A (010)-oriented surface of intermetallic CaMgAuIn (Cmc2_1) (t_film = 10.4 Å) was studied in r2SCAN meta-GGA, where its specific surface energy equals 0.76 J m-2.